{"compound": "Co5GaB2", "space_group": "I4/mcm", "method": "r2SCAN", "volume per atom [Å³/atom]": 9.6}
{"compound": "Cs₂Ge₄O₉", "space_group": "P2₁2₁2₁, orthorhombic", "method": "r2SCAN0", "remark": "without LO-TO splitting", "highest Γ-point phonon frequency [cm^-1]": 982}